* AgCu in P21/m, (001) surface, 17.9 Å film: GAM (remark: doubtful: it includes the strain energy of another functional's geometry) specific surface energy 0.96 J/m²
* MgRu4FeGa2 in P4/mmm, neutral Mg-on-Ga antisite (8-fold site), 32-atom cell: optPBE-vdW (remark: not the ground state) DOS near E<sub>F</sub> (about ±0.4 eV) 0.848 states/eV per atom, degree of spin polarisation around E<sub>F</sub> 7.45 %, M<sub>tot</sub> per cell 8.876 μB, maximum atom-resolved spin moment 2.236 μB
* La<sub>2</sub>CoNiO<sub>6</sub> in R-3, #148, (11-20) facet, 10.9 Å thick film: r2SCAN E<sub>vac</sub> − E<sub>VBM</sub> 5.22 eV
* Mg<sub>6</sub>GaAl in P4/mmm, #123, neutral Ga<sub>Al</sub>, 64-atom cell, chemical potentials of the pure elements: BEEF-vdW (remark: doubtful: it includes the strain energy of another functional's geometry) defect formation enthalpy ΔH<sub>f</sub> -0.36 eV